DFT results

With DFT-PBEsol, we obtain for P on Rh's site at the 1/2⟨110⟩ edge dislocation in Rh (space group Fm-3m) (Burgers vector 1/2⟨110⟩, line along ⟨112⟩, glide plane (111), one defect per 9.3 Å of line) a d_NN(P) at the dislocation core of 2.40 Å, a Löwdin charge on P at the dislocation core of -0.05 e, a distance from the dislocation core center to the most stable site of 4.0 Å and an excess Voronoi volume of its most stable site in the clean dislocation core of -2.3 %.